First-principles data

Crystal; System; Functional; Remark; Relative energy of the transition state (zero: separated neutral site and HCl gas molecule) [eV]
a regular Si-O bond near the interface of SiO2 on the polar faces of GaN; 1.3 Å into the amorphous SiO2 from interface 1, the Ga face, (0001), of GaN against SiO2, total charge 0, reaction: among the atoms of Si-O + HCl, a step that breaks O-H and forms O-H; HISS; "one path at one site in one model; a more direct path may be much lower; not checked against measurements"; -0.02
regular near-interface Si–Si bond in SiO2/Si(001) model 3; 1.6 Å into the Si from interface 1, total charge 0, reaction: Si-Si + HCl → Si-Cl + H-Si; RPBE; "one path at one site in one model; more than one step, with one saddle converged; not checked against measurements"; 2.67